First-principles data

an S vacancy near the interface of amorphous Al2O3 on monolayer MoS2, 1.5 Å into the monolayer MoS2 from interface 1, at a site bonded to 3 Mo by HSE06+D3(BJ) (remark: one site in one model; this method missed its lab check) → isotropic Mo-95 hyperfine coupling of the atom with the most spin (charge state -2) 34.8 MHz